First-principles data

compound & space group & functional & result \\
\hline
Ni$_{4}$Sc$_{2}$YSi$_{4}$ & Immm, No. 71 & DFT (r2SCAN) & shortest Ni–Si distance 2.34 Å; Si–Si nearest-neighbor distance 2.38 Å; shortest Sc–Si distance 2.71 Å; shortest Y–Si distance 2.84 Å \\
Ni20AlB14 & Fm-3m & DFT (r2SCAN) & number of electrons in occupied 3d states per Ni atom 8.8; normalized first moment of the occupied Ni 3d projected density of states about E$_{F}$ -2.50 eV; number of electrons in occupied 3p states per Al atom 2.3; normalized first moment of the occupied Al 3p projected density of states about E$_{F}$ -4.90 eV; number of electrons in occupied 2p states per B atom 2.7; normalized first moment of the occupied B 2p projected density of states about E$_{F}$ -5.53 eV \\
UMgPb$_{2}$O$_{6}$ & P2$_{1}$/c, No. 14 & DFT (r2SCAN) & atomic volume 14.1 Å3/atom \\
Cs$_{3}$RbTe$_{2}$O$_{6}$ & P-3m1, No. 164 & r²SCAN + spin-orbit coupling & r2SCAN gap with SOC 3.83 eV \\